hexagonal Ca2Au7Al3(11-20) (space group P-6m2) was studied in DFT (r2SCAN), where its specific surface energy equals 0.84 J m-2. Within phonons alone in r²SCAN, at 300 K, hexagonal LaPd2Ga3 (space group P6/mmm) is found to have an electron MFP at 300 K of 7.5 nm and a resistivity due to phonon scattering at 300 K, calculated with the r2SCAN functional and any correction for spin-orbit interaction of 19.04 μΩ-cm. orthorhombic Mn3Co2RuAs3 (space group Amm2) was studied in DFT (r2SCAN), where its enthalpy of formation equals -0.31 eV/atom. shandite-type Pd3Pb2S2(01-15) was studied in r²SCAN+rVV10, where its workfunction equals 4.55 eV. D019 Fe3Sn (space group P63/mmc) was studied in DFT (r2SCAN), where its enthalpy of formation equals 0.07 eV/atom. Within HSEsol, Sr2MgSb2 (space group Cmc21) is found to have an electronic contribution to the dielectric constant of 8.30, a wavenumber of the lowest optical phonon at the Γ point of 61 cm^-1 and a highest Γ-point phonon frequency including LO–TO splitting of 275 cm^-1. Within r²SCAN+rVV10, for the best-conducting or the mean polarisation, monoclinic Nd4GaTe3 (space group P2/c) (remark: above a zero of ε1 at 0.63 eV that is too damped to count) is found to have an energy of the first plasmon for the polarisation of highest conductivity or averaged over polarisations of 14.27 eV. Within DFT (r2SCAN), trigonal Tl2PbS2 (space group P-3m1) is found to have a mass density of 7.58 g/cm^3, a signed distance to the hull of all other phases (positive above) of 1 meV per atom and a cohesive energy of the solid of 3.11 eV/atom. monoclinic Cs2SnSe3(11-2) (space group C2/m) was studied in r²SCAN+rVV10, where its specific surface energy equals 0.26 J m-2. Within r²SCAN+DMFT at 600 K with a fixed double counting, V4MoMn (space group P4/mmm) is found to have a sensitivity of the electrical resistivity to a factor-of-ten decrease in the assumed scattering rate of 87 %. Within r²SCAN+rVV10, Cs2Hf3Se6 (space group P21/c) (no spin) is found to have a mass density of 6.58 g/cm^3, a cohesive energy of the solid of 5.01 eV/atom and a D(EF) of 0.358 per eV per atom. Within hybrid DFT (HSE06), monoclinic Ca2Sn3O8 (space group C2/m) (temperature: 300) is found to have a κL along the highest-κL direction (BTE, HSE06, 300 K) of 12.60 W/mK, an average lattice thermal conductivity without isotope scattering at 300 K from the Boltzmann transport equation using HSE06 of 10.41 W/mK, a four-phonon scattering fraction for heat-carrying phonons at 300 K (BTE, HSE06) of 3.2 %, a Λ50 at 300 K (phonon BTE, HSE06) of 64.7 nm, an a-axis lattice thermal conductivity at 300 K (BTE, HSE06) of 7.86 W/mK and a κL along b at 300 K (BTE, HSE06) of 11.17 W/mK. foordite SnNb2O6 (element: O) was studied in r²SCAN, initial state alone, where its site-averaged O 1s BE (initial-state approximation) equals 528.06 eV and its range of initial-state O 1s binding energies across sites equals 0.10 eV. Within spin-polarised G0W0 from r²SCAN, rhombohedral NiMnF6 (space group R-3) (start: r²SCAN) is found to have an energy of the lowest unoccupied d state above the CBM (G0W0 from r2SCAN) of 0.00 eV. The (101) surface of Li3Sc5O8 (space group P-4m2) was studied in DFT (r2SCAN), where its specific surface energy equals 1.32 J m-2. Within the Boltzmann equation for a metal (on r²SCAN's electron-phonon coupling, with PBEsol's spin-orbit correction), rhombohedral Hf4N3 (space group R-3m) (spin-orbit: if heavy) is found to have a resistivity due to phonon scattering at 300 K, calculated with the r2SCAN functional and any correction for spin-orbit interaction of 35.96 μΩ-cm, a r2SCAN electron-phonon resistivity at 300 K in the lowest-resistivity direction, including any SOC correction of 28.16 μΩ-cm, a maximum-to-minimum directional resistivity ratio from r2SCAN with any spin-orbit coupling correction of 1.48, an electron MFP at 300 K (r²SCAN, incl. SOC correction if any) of 4.6 nm, a τ_Drude(300 K) of 7.81 fs and a r2SCAN square-wire resistivity ρ (w = 8 nm, T = 300 K, any SOC correction included) of 44.4 μΩ-cm. monoclinic HgWO4 (space group P2/c) was studied in DFT (r2SCAN), where its enthalpy of formation equals -1.69 eV/atom. Experiment gives HgWO4 (C2/c) a formation enthalpy of -937 kJ/mol (298 K). rhombohedral Y5Zr3N8 (space group R-3m) was studied in phonons alone in r²SCAN, at 300 K, where its mean free path of conduction electrons at 300 K with the r2SCAN meta-GGA equals 9.9 nm. Within DFT (r2SCAN), tetragonal Sr3SiO5(111) (space group I4/mcm) is found to have a specific surface energy of 1.12 J m-2. sodalite-type Ca4Al6O13 was studied in G0W0 from r²SCAN, where its computed Eg^dir (G0W0+SOC) equals 6.75 eV and its computed G0W0+SOC direct–fundamental gap difference equals 0.00 eV. CaCu2O4 (space group I41/a) was studied in DFT (r2SCAN), where its lattice contribution to the thermal conductivity at 300 K, maximized over direction (Boltzmann equation, r2SCAN functional) equals 20.01 W/mK. rhombohedral MgCN2 (space group R-3m) was studied in G0W0 from r²SCAN, where its computed Eg^dir (G0W0+SOC) equals 7.19 eV and its computed G0W0+SOC direct–fundamental gap difference equals 0.39 eV. Within r²SCAN+U, alpha-Cu(IO3)2 is found to have a mass density of 5.19 g/cm^3 and a signed distance to the hull of all other phases (positive above) of -60 meV per atom. When Cu(IO3)2 (P21) is measured, the density is 5.275 g/cm³ (α, monoclinic). Within DFT (r2SCAN), Ruddlesden-Popper Sr3Fe2O7 is found to have a reflectance difference between polarizations at 633 nm of 11 points, a ⟨ε2^inter⟩ (λ = 800–2500 nm) of 6.0, an average C_abs/V of a small sphere in water (λ = 700–1350 nm) of 11.5 μm² per μm³ and an average C_abs/V of a small sphere in water (λ = 400–700 nm) of 22.3 μm² per μm³.